Computed values

Within r²SCAN+rVV10, Co/Cu(100) (single adatom, 1.5% biaxial tensile strain) is found to have a d_TS(ad–Cu), shortest, lowest-barrier hop of 2.30 Å, a z_TS − z_top(clean) for the lowest-barrier hop of 1.77 Å, a Bader charge at the transition state for the most favourable hop of 0.16 e and a magnitude of the Hirshfeld atomic spin population N↑ − N↓ of the adatom at the easiest hop's saddle point of 2.15 Bohr magnetons.